Cu₂ZnSiSe₂S₂ [C2] / strained cells' levels (r2SCAN, without spin-orbit coupling) / holes' deformation potential 1.6 eV